formula  symmetry  case  theory  remark  result
(010) MgTi₄N₅ surface  Immm  4.2 Å thin film  DFT (PBEsol)  -  electron work function 2.8 eV
AuBS₂  P2₁  -  DFT (PBEsol)  -  incompressibility 66 GPa
Ta2TiCr3P3  Amm2  -  hybrid DFT (HSE06)  -  theoretical bandgap 0.0 eV
Mn₃Cu₃Se₈  R3̄m  neutral Cu vacancy (6-fold site), simulation box of 28 atoms  DFT (PBEsol)  -  D(E) averaged from about 0.4 eV below to about 0.4 eV above E_F 0.584 states/eV per atom; spin polarization P close to the Fermi level 0.88 %; M_tot per cell 15.12 Bohr magnetons; highest spin moment of any atom 2.655 Bohr magnetons
Li₃ScB₂O₆  P2₁/c  As-on-O substitution (site 3 of 3), 1 in every 24 substituted  BLYP  -  M_tot per cell 1.001 Bohr magnetons; highest spin moment of any atom 0.368 Bohr magnetons
ZrTi₄Ir  C2/m  Hf-on-Ti substitution (13-fold site), 1 in every 24 substituted  DFT (r2SCAN)  -  substitution energy 0.4 eV
Zr₂Co₂Li  Immm  -  DFT (r2SCAN)  -  theoretical bandgap 0.0 eV
(112̄0) Pd₂AuCuSn₄ surface  P3̄m1  10.3 Å thin film  HSEsol  -  D(E) averaged from about 0.2 eV below to about 0.2 eV above E_F 0.396 states/eV per atom
TiNi₂Sn  Fm3̄m  -  optPBE-vdW  -  D(E) averaged from about 0.4 eV below to about 0.4 eV above E_F 0.696 states/eV per atom
Sc4Zn3Al  R-3m  -  hybrid DFT (HSE06)  -  theoretical bandgap 0.0 eV
KCuH2  I-42d  neutral H vacancy, 32-atom cell  DFT (PBEsol)  -  theoretical largest energy gap near the Fermi level 0.836 eV; theoretical E_gap (HOMO-LUMO) 0.000 eV
Bi₃S₄  R3̄m  2D sheet, 1L  optB86b-vdW  doubtful  electron work function 4.9 eV
MgGa5  C2/m  neutral B interstitial, 36-atom cell, Mg-rich  hybrid DFT (HSE06)  doubtful: it includes the strain energy of another functional's geometry  formation energy E_f 1.7 eV
NbTi₂SiC₄  P3m1  -  rMS-RPBEl  -  D(E) averaged from about 0.2 eV below to about 0.2 eV above E_F 0.454 states/eV per atom
Zr₃S₂Se₄  C2/m  -  TM  -  hole effective mass (harmonic mean over directions) 0.486 m0
Ca₂HFBrCl  I2₁2₁2₁  -  r2SCAN+D3(BJ)  -  atomic volume 18 Å^3/atom
Zr₆C₅O  C2/m  -  hybrid DFT (HSE06)  -  D(E) averaged from about 0.4 eV below to about 0.4 eV above E_F 0.174 states/eV per atom
(001) ScIrO₄ surface  P2₁/c  10.5 Å thin film  r2SCAN+rVV10  -  theoretical bandgap 0.0 eV
Fe₄Al₃  I4/mmm  -  DFT (PBEsol)  -  ΔE_f -0.2 eV/atom
(100) In₄AlAs₅ surface  I4̄  4.7 Å thin film  BEEF-vdW  doubtful: it includes the strain energy of another functional's geometry  surface energy 0.8 J m⁻²
H₃SeBr  R3m  -  HSE06+BSE  -  E_b (lowest direct exciton) 0.645 eV; spectral position of the lowest-energy bright exciton 4.764 eV; refractive index at λ = 589 nm from the Bethe–Salpeter equation 2.282
Fe₂Ir₅Ni₂  -  (001)-oriented slab, film thickness ~11 Å, plane indexed on the ordered lattice, Ru replacing the outermost Fe atoms  hybrid DFT (HSE06)  -  D(E) averaged from about 0.2 eV below to about 0.2 eV above E_F 0.591 states/eV per atom; spin polarization P close to the Fermi level 2.31 %; highest spin moment of any atom 3.459 Bohr magnetons
(0001) Au₂Zn₃ surface  P3̄m1  10.6 Å thin film  DFT (r2SCAN)  doubtful  D(E) averaged from about 0.2 eV below to about 0.2 eV above E_F 0.298 states/eV per atom
Zr3Ti2Zn  -  (110) film, about 9 Å thick, with Hf for the outermost Ti  HSE12s  doubtful  electron work function 3.9 eV
(110) HfNbMn₂ surface  P4/mmm  6.5 Å thin film  DFT (PBEsol)  -  net magnetization 0.6 Bohr magnetons per atom
Ir₇Rh₂  P3̄1m  -  DFT (PBEsol)  -  theoretical bandgap 0.0 eV
Ni₂In₃  P3̄m1  Ir-on-In substitution (6-fold site), 1 in every 18 substituted  SCAN+rVV10  doubtful: it includes the strain energy of another functional's geometry  substitution energy 1.8 eV
Ba₂InGa₃  Fmmm  neutral In-on-Ga antisite (site 1 of 2), vs. pure elements, 24 atoms/cell  PET-OMat-S (machine-learned potential)  -  formation energy E_f 0.1 eV
SeS  P2₁2₁2₁  P-on-S substitution (site 2 of 2), 1 in every 16 substituted  HSE06+D3(BJ)  -  substitution energy 0.9 eV
Ba2Cu3AgO4  C2/m  -  hybrid DFT (HSE06)  -  strong-absorption onset (α = 10 μm⁻¹) 3.541 eV; R(589 nm) 15.85 %; refractive index n (λ = 589 nm) 2.323; imaginary refractive index (589 nm) 0.000; refractive index n (λ = 193 nm) 1.795; imaginary refractive index (193 nm) 1.083
MgCd4Te5  R3m  -  r2SCAN+D3(BJ)  -  theoretical largest energy gap near the Fermi level 1.388 eV; theoretical E_gap (HOMO-LUMO) 1.388 eV
(001) Ti₈ZnSb₂ surface  C2/m  12.7 Å thin film  r2SCAN+rVV10  -  electron work function 3.8 eV